According to MACE-MPA-0 (machine-learned potential), CaCo2Ge2 (No. 139) has a lowest zone-center optical phonon frequency (negative if imaginary) of 119.9 cm^-1.